Calculated properties

When cubic perovskite caesium cadmium fluoride (Pm-3m) ((111)-plane biaxial strain: +1%) is calculated with PBE, the total energy per atom referenced to zero strain is 0.915 meV atom⁻¹ and the average in-plane normal stress (+ tensile, − compressive) is 0.819 GPa.

When orthorhombic Al3GaSb2As2 (Cmm2) (+3.6% biaxial strain parallel to (001), zero out-of-plane strain) is calculated with LDA (remark: doubtful: the gap is so narrow that the bands may be inverted), the m_h* (harmonic average over directions) is 0.091 m₀.